Calculations on the reaction Ni(dmap)2* → Ni(dmap)* + dmap* on Ni/Si-terminated NiSi(111) precovered with 7.8 Ni per nm² (1.54 nm² cell, dmap: 1-dimethylamino-2-propoxide) with r2SCAN+rVV10//rev-vdW-DF2 (remark: the same calculation in rev-vdW-DF2 missed its lab check on clean surfaces' barriers; the barrier may be too high, as the path starts above the reactants' lowest state; DFT didn't follow the whole path) yield a barrier height from the adsorbed reactant to the transition state of 0.28 eV and an ETS relative to the gas-phase reactant of -3.35 eV.

Calculations on the reaction Co(CO)3(NO)* → Co(CO)3* + NO* on Co/Si-terminated CoSi(100) precovered with 12.8 H per nm² (1.17 nm² cell) with r2SCAN+rVV10//rev-vdW-DF2 (remark: the same calculation in rev-vdW-DF2 missed its lab check on clean surfaces' barriers; the layer rearranges into a higher form than its reference, and a lower one may exist; an adsorbed state may be short-lived; it may split as it lands; only an estimate, as no saddle converged; the slab's lower magnetic state isn't used; further bonds break past the saddle) yield a barrier height from the adsorbed reactant to the transition state of 0.96 eV.

Calculations on the reaction SiF2CH3* → SiFCH3* + F* on Si/Ti-terminated Ti5Si3(0001) with r2SCAN+rVV10//rev-vdW-DF2 (remark: the same calculation in rev-vdW-DF2 missed its lab check; run without spin, with rev-vdW-DF2's change with spin added; the program warned about an electronic state) yield a barrier height from the adsorbed reactant to the transition state of 1.22 eV.

Calculations on Al(CH₃)₃* → Al(CH₃)₂* + CH₃* on Cl-precovered (7.8 nm⁻²) Al/Ir-terminated IrAl(110) (simulation cell of 1.02 nm² in the surface plane) with optB88-vdW//rev-vdW-DF2 (remark: the same calculation in rev-vdW-DF2 missed its lab check on clean surfaces' barriers; the layer rearranges into a higher form than its reference, and a lower one may exist; it may split as it lands; only an estimate, as no saddle converged) yield a barrier height from the adsorbed reactant to the transition state of 0.32 eV.